## Rb₂Li₁₄Pb₃O₁₄ [Immm], lead-on-lithium antisite defect, Wyckoff 16o, x = 0.23, y = 0.34, z = 0.13
r²SCAN with HSE06 band edges results
remark: further charges may be stable
no-phonon line energy for electron trapping by the defect in charge state +3: 2.05 eV
relaxation energy for electron capture in charge state +3: 1.06 eV
average phonon energy ⟨ħω⟩ for electron trapping at a defect of charge +3: 43 meV
lower bound on the Huang–Rhys factor S for electron capture in charge state +3: 24.5
classical nonradiative multiphonon (NMP) barrier for electron capture in charge state +3: 0.23 eV
photoluminescence peak energy for radiative recombination of a conduction-band electron with the defect in charge state +3: 0.99 eV

## ZnIn₂Te₃Se [P1], selenium vacancy
r²SCAN+rVV10 with HSE06 band edges results
remark: further charges may be stable
no-phonon line energy for electron trapping by the defect in charge state +2: 1.11 eV
relaxation energy for electron capture in charge state +2: 0.84 eV
average phonon energy ⟨ħω⟩ for electron trapping at a defect of charge +2: 7 meV
lower bound on the Huang–Rhys factor S for electron capture in charge state +2: 112.7
classical nonradiative multiphonon (NMP) barrier for electron capture in charge state +2: 0.02 eV

## RbBiCr₄O₁₄ [P2₁/c], substitutional barium on the rubidium site
r²SCAN with HSE06 band edges results
remark: further charges may be stable
ZPL position for hole capture by a center of charge 0: 2.51 eV
lattice reorganization energy λ (h⁺ capture, initial q = 0): 0.79 eV
mean energy of the phonons coupled to hole capture by a centre of charge 0: 79 meV
ΔE_b (classical, nonradiative hole capture, q = 0): 0.94 eV
luminescence peak if a centre of charge 0 captures a hole radiatively: 1.72 eV
free-to-bound emission linewidth at room temperature (hole capture in charge state 0): 0.62 eV

## SrGa₂Si₂O₈ [C2/c], gallium-on-silicon antisite defect, 8f site at (0.14, 0.42, 0.9)
r²SCAN with HSE06 band edges results
remark: From another starting structure this defect rearranged the whole cell, so a lower form exists, its energies are upper limits, and its levels may be wrong
no-phonon line energy for electron trapping by the defect in charge state 0: 3.89 eV
relaxation energy for electron capture in charge state 0: 1.41 eV
average phonon energy ⟨ħω⟩ for electron trapping at a defect of charge 0: 53 meV
lower bound on the Huang–Rhys factor S for electron capture in charge state 0: 26.4
classical nonradiative multiphonon (NMP) barrier for electron capture in charge state 0: 1.09 eV
photoluminescence peak energy for radiative recombination of a conduction-band electron with the defect in charge state 0: 2.48 eV